## Sr5MgIn4 (space group P4/mmm)
DFT-PBEsol results
lowest zone-centre optic mode frequency (negative when imaginary): 36.82 cm⁻¹

## rhombohedral TiSnPtS₆ (space group R3), sheet, 3-layer-thick film
rVV10 results
cleavage energy E_cl: 0.41 J m-2